crystal & system & functional & remark & ΔE_r (each adsorbed species calculated separately) [eV] \\
\hline
surface reaction EtCpH(ads) → EtCp(ads) + H(ads) on Ru(101̄5) & EtCpH: 1-ethylcyclopentadiene & r2SCAN+rVV10//rev-vdW-DF2 & not checked against measurements & -0.42 \\